Crystal  Symmetry  Theory  Mass per unit volume [g cm⁻³]  E_hull (compound itself excluded from the hull) [meV/atom]  Cohesive energy [eV per atom]  N(E_F) [per eV per atom]
orthorhombic Sn1 Ti8  #63  DFT (PBE)  5.21  14  5.17  1.04
Li2TcCl6  C2/m  r²SCAN+rVV10  2.84  130  3.37  0.23
monoclinic Cr5 Na1 Se8  #12  DFT (r2SCAN)  5.20  80  3.60  0.31
trigonal Hf1 Re4 Zr1  #164  DFT (PBE)  16.09  0  7.70  0.82